Calculated properties

| Compound | System | Functional | Remark | Result |
|---|---|---|---|---|
| wurtzite GaN | O interstitial migration, path: the lowest for long-range travel within one plane, charge 0 | DFT (PBEsol) | not checked against measurements | migration barrier Em 1.62 eV |
| a free-standing (111) film of 5 cation layers cut from polar orthorhombic (Pca21) Hf0.5Zr0.5O2 | polar axis c, Hf and Zr in alternate planes, 1×2 cell, with 3 × (F⁻ added on the positive face and O replaced by F on the negative face) per 91 Å² cell | one-shot HSE06 on r²SCAN+rVV10 orbitals and geometries | this method missed its lab check; the k-mesh can miss a band edge | bulk-based ionization potential (IP) of the positive polar face 7.98 eV; ionization energy (IE) from the bulk VBM at the face with negative polarization charge 7.38 eV |
| AlH(N(CH3)3)* decomposition to AlH* and N(CH3)3* on the aluminum-terminated (110) surface of Al3Ti | - | harmonic transition-state theory on optB88-vdW//rev-vdW-DF2 | the same calculation in rev-vdW-DF2 missed its lab check on barriers | log10(kf/s⁻¹) at 200 °C 8.5; log10(kf/s⁻¹) at 300 °C 9.4; log10(kf/s⁻¹) at 400 °C 10.0; log10(k_rev/s⁻¹) at 300 °C, per site at unit coverages 8.1 |
| the gas-phase dissociative ionization e⁻ + InFBr2 → InBr2 + F⁺ + 2 e⁻ | - | r²SCAN-D4//ωB97X-D3(BJ) | not checked against measurements | thermochemical threshold at 0 K 21.92 eV |